First-principles data

Calculations on the reaction NH* → H* + N* on Rh(111) precovered with 4.0 C per nm² (1.01 nm² cell) with harmonic transition-state theory on r²SCAN+rVV10//rev-vdW-DF2 (remark: the same calculation in rev-vdW-DF2 missed its lab check on clean surfaces' barriers; the slab's lower magnetic state isn't used) yield a log10 of the backward rate constant in s⁻¹ (300 °C, per site at unit coverages) of 5.3. Calculations on bis(ethylbenzene)molybdenum adsorbed on a full inhibitor layer of bis(dimethylamino)dimethylsilane (bound by SiMe2(NMe2)2 → SiC4H12N* + C2H6N*; 1.1 per nm²) on bare TiN(100) (1.78 nm² cell) with optB88-vdW//r²SCAN+rVV10 (remark: not checked against measurements; a structure isn't fully relaxed) yield a molecular adsorption energy (negative if bound) of -1.01 eV. Calculations on the [1-210](30-31) symmetric tilt GB (tilt axis, then GB plane) in hcp Zr with r²SCAN + Landauer transport (remark: this method missed its lab check; a lower structure may exist; may depend on the cell's size) yield a specific resistance of 2.14 fΩ m², a mean electron reflection probability of 50.8 % and a Landauer conductance per area of 0.2369 ×10¹⁵ S/m². With RPBE on r²SCAN geometries, we obtain for dissolved Ni in Ta2C [P-3m1] (rich limits set by the pure elements or spontaneous vacancies, ignoring other compounds) (remark: not checked against measurements) an equilibrium activation energy of diffusion as an interstitial, from its most stable site (Ta-rich) of 3.50 eV and an equilibrium activation energy of diffusion as an interstitial, from its most stable site (C-rich) of 4.49 eV. With harmonic transition-state theory on optB88-vdW//rev-vdW-DF2, we obtain for MoF₄* dissociation to MoF₃* + F* at the (110) surface of molybdenum (remark: the same calculation in rev-vdW-DF2 missed its lab check on barriers) a log10 of the forward rate constant in s⁻¹ (200 °C) of 7.7, a log10 of the forward rate constant in s⁻¹ (300 °C) of 8.6, a log10 of the forward rate constant in s⁻¹ (400 °C) of 9.2 and a log10 of the backward rate constant in s⁻¹ (300 °C, per site at unit coverages) of 7.5. With r2SCAN, we obtain for Cl on S's site next to N on S's site in 2H-WS2 [P63/mmc] (2H polytype, at the measured lattice, charge 0, C3v symmetry, atom: the defect's N, with 3 W as neighbours) an on-site force constant (stiffest axis, with all other atoms held) of 19.8 eV/Å², an on-site force constant (middle axis, with all other atoms held) of 19.4 eV/Å² and an on-site force constant (softest axis, with all other atoms held) of 16.0 eV/Å². Calculations on interstitial Fe in wurtzite GaN [P63mc] (charge +1, spin 3/2, about C3v symmetry, nucleus: N with 4 Ga at 1.95 to 2.00 Å, 2.47 Å from the atom with the most spin, mean of 3 alike) with r²SCAN on HSE06 geometries (remark: in a test radical the isotropic part was over 25% off the all-electron value) yield an isotropic ¹⁴N hyperfine coupling a of 5.93 MHz and an axial ¹⁴N hyperfine coupling b (A∥ = a + 2b) of 0.82 MHz. With LAK on r²SCAN geometries, we obtain for an In atom (neighbours O at 2.10, 2.11, 2.11, 2.19 and 2.21 Å; nearest metal Ga at 3.12 Å; 5.01 Å from the defect) at an O vacancy (charge +1; the missing O was bonded to 3 In and 1 Ga; nearest metals In at 1.7 Å, Ga at 2.0 Å, In at 2.5 Å, In at 2.5 Å and Zn at 3.3 Å) in low-density a-InGaZnO₄ model with ρ = 5.53 g·cm⁻³ (remark: not checked against measurements; a learned potential made the glass; the isotropic part lacks core polarization; this form is never the stable one in HSE06) an isotropic ¹¹⁵In hyperfine coupling of 125 MHz, a principal ¹¹⁵In hyperfine value (smallest in size) of 122 MHz, a principal ¹¹⁵In hyperfine value (middle in size) of 122 MHz and a principal ¹¹⁵In hyperfine value (largest in size) of 132 MHz. With harmonic transition-state theory on RPBE//rev-vdW-DF2, we obtain for the elementary step AlCl₃* + * → AlCl₂* + Cl* on Al₃Ti(110) with Al termination a log10 of the forward rate constant in s⁻¹ (200 °C) of 10.2, a log10 of the forward rate constant in s⁻¹ (300 °C) of 10.7, a log10 of the forward rate constant in s⁻¹ (400 °C) of 11.0, a log10 of the backward rate constant in s⁻¹ (300 °C, per site at unit coverages) of 11.2 and a log10 of the reaction probability per collision from the gas (300 °C) of 0.0. Calculations on the reaction N-H* + Mo(NtBu)2(NMe2)2 → N-Mo(NtBu)(NHtBu)(NMe2)2* (Mo(NtBu)2(NMe2)2 = bis(tert-butylimido)bis(dimethylamido)molybdenum) on AlN(0001) with 75% of the surface Al atoms bearing NH₂ and 25% bearing NH₃ (surface cell area 1.00 nm², p = 10 Pa) with transition-state theory on optB88-vdW//r²SCAN+rVV10 (remark: r2SCAN+rVV10 missed its lab check on sticking probabilities; a lower path may exist; crowded by its periodic images; the polar slab has an unscreened field; the saddle may be that of another motion; with estimated vibrations) yield a log10 of the rate constant of the reaction from the adsorbed state in s⁻¹ (250 °C) of -10.3. Calculations on the gas-phase reaction Ru(EtCp)2 → Ru(cyclo[C(CH2)CHCHCHCH])(EtCp) + CH3 with a collision-limit estimate on ωB97M(2)//PBE0-D3(BJ) with Lindemann falloff (remark: not checked against measurements) yield a log10 of an upper bound on the rate constant in s⁻¹ (300 °C, in 100 Pa of N2) of -11.9. Calculations on Ru self-diffusion along the coincidence interface of Ru(0001) with two sheets of graphene (13:16 interface supercell, layers twisted by 13.9°, graphene lattice strained -1% and -1%) with r²SCAN+rVV10 (remark: the same calculation in r2SCAN missed its lab check; an idealized interface) yield a migration barrier of the Ru self-interstitial (along [2-1-10]) of 1.30 eV and a migration barrier of the Ru self-interstitial (along [01-10]) of 1.30 eV. Calculations on the reaction CH3CH(CH2)NCHCHNCH(CH3)CH3* → CH3CH(CH3)NCHCHNC(CH2)CH3* + H* on Ni-terminated δ-Ni2Si(100) (axes b < a < c) with r²SCAN+rVV10//rev-vdW-DF2 (remark: the same calculation in rev-vdW-DF2 missed its lab check) yield an activation barrier from the adsorbed reactant of 0.56 eV. Calculations on the reaction cyclo[CCHCHCHCHCH]* → CHCHCHCHCHC* on Ru/Si-terminated CsCl-type RuSi(110) with rev-vdW-DF2 (remark: not checked against measurements) yield a reaction energy (each species adsorbed separately) of 0.96 eV. Calculations on one impact of a neutral 25 eV Ar atom on rearranged form of amorphous Si3N4 with F and NH (incident along the normal, aimed at a point 0.1 Å from the highest Si atom, on a line that passes 0.69 Å from F 0.6 Å above the top and 0.10 Å from Si 0.8 Å below the top, slab at 0 K, at the moment of the greatest force on the projectile) with RPBE on r²SCAN geometries (remark: not checked against measurements; one trajectory, not a mean; a learned potential made the glass) yield a potential energy (relative to the slab at rest and the projectile far away) of 8.12 eV. With PBE0-D3(BJ)/SMD//B3LYP-D4, we obtain for the breaking of the Zr-O bond in a cluster model of ZrO₂, ZrF₃-OZr(OH)₃, on reaction with HF₂⁻ in the aqueous phase (plus 3 explicit H2O, etchant conc. 1 M, route beginning with attachment of the incoming group to the metal) (remark: this method missed its lab check; the metal has fewer neighbors than in many solids, so may react far more easily than its film; the metal may hold too few waters; ωB97M-V's barriers on metals are below measured ones; forms with a further bridge, which can be much lower, were left out) a Gibbs energy barrier at 25 °C (largest rise from the reactants or any minimum reached first) of 50.4 kJ/mol and a log10 of the Eyring rate per bond in s⁻¹ (25 °C, 1 mol/L of etchant) of 4.0. With HSE06 on r²SCAN geometries, we obtain for an O atom (bonded to 2 In and 1 Ga; 2.20 Å from the defect) at interstitial H (charge -1; as H on metal; nearest metals Ga at 1.8 Å, In at 1.9 Å, Ga at 2.8 Å, In at 3.1 Å and In at 3.3 Å) in amorphous In-Ga-Zn-O (In:Ga:Zn = 2:2:1) (remark: such values missed their lab check; a learned potential made the glass; usually not the lowest form at this charge) a quadrupole coupling C_Q of ¹⁷O of 4.59 MHz. With r²SCAN ΔSCF, we obtain for an O atom (neighbours In at 2.13 Å (which has 5 O), In at 2.16 Å (5 O), Ga at 2.20 Å (5 O), In at 2.33 Å (5 O); 2.44 Å from the defect) at an O vacancy (charge +2; the missing O was bonded to 4 In; nearest metals In at 2.1 Å, In at 2.5 Å, In at 2.6 Å, In at 2.7 Å and Zn at 3.6 Å) in amorphous In-Ga-Zn-O (In:Ga:Zn = 2:1:1) (remark: not checked against measurements; a learned potential made the glass; without the cell's charged background, about 0.2 eV higher per unit of positive charge) a core-level O 1s binding-energy shift (relative to its element's mean in the defect-free film) of 0.27 eV. Calculations on the reaction Mo(cht)(CO)3 → Mo(cht)(CO)2* + CO (Mo(cht)(CO)3 = tricarbonyl(cycloheptatriene)molybdenum) at a full inhibitor layer of trimethoxy(propyl)silane (bound by Si(nPr)(OMe)3 + H* → SiC5H13O2* + CH4O; 2.8 per nm²), less one molecule per cell, on amorphous SiO₂ with 4.1 OH/nm² (surface cell area 1.45 nm², p = 10 Pa) with transition-state theory on ωB97M-V//r²SCAN+rVV10 (remark: not checked against measurements; from a constrained structure, not a true saddle; one patch of a glass that a learned potential made; the slab has a lower form; with estimated vibrations) yield a log10 of the net rate per site in s⁻¹, ignoring competing reactions (150 °C) of -4.8, a log10 of the net rate per site in s⁻¹, ignoring competing reactions (250 °C) of -4.1 and a log10 of the net rate per site in s⁻¹, ignoring competing reactions (350 °C) of -3.6. With PBEsol ΔSCF on r²SCAN+rVV10 geometries, we obtain for an O atom (bonded to C and Zr; one of 4 alike) of gaseous tetramethoxozirconium (Zr(OMe)4) (isolated gas-phase molecule) (remark: its lab check passed, but lacked some of these elements) a core-level O 1s binding energy (from the vacuum level, calibrated to one measured line) of 536.89 eV and a core-level O 1s binding-energy shift (relative to O bonded to 2 H in gaseous H2O) of -3.01 eV. Calculations on the gas-phase dissociative ionization e⁻ + TaMeCl3 → TaMeCl2⁺ + Cl + 2 e⁻ with PBE0-D3(BJ)//ωB97X-D3(BJ) (remark: not checked against measurements) yield a thermochemical threshold energy at 0 K of 11.73 eV. With harmonic transition-state theory on rev-vdW-DF2, we obtain for CH₃NC* dissociation to CH₂NC* + H* at the (111) surface of iridium (remark: this method missed its lab check on barriers) a log10 of the forward rate constant in s⁻¹ (200 °C) of 4.2, a log10 of the forward rate constant in s⁻¹ (300 °C) of 5.3, a log10 of the forward rate constant in s⁻¹ (400 °C) of 6.0 and a log10 of the backward rate constant in s⁻¹ (300 °C, per site at unit coverages) of 6.7. With ωB97M-V//ωB97X-D3(BJ), we obtain for the gas-phase dissociative ionization e⁻ + AlH(OMe) → Al(OMe) + H⁺ + 2 e⁻ (remark: not checked against measurements) a thermochemical threshold energy at 0 K of 14.73 eV. With r2SCAN, we obtain for Co on Zr's site in ZrB2 [P6/mmm] a Bader charge of Co of 0.68 e, a magnetic moment of Co of 2.16 μB, a relaxation volume of -4.6 Å³, a shortest Co-B distance of 2.52 Å and a shortest Co-Zr distance of 3.14 Å.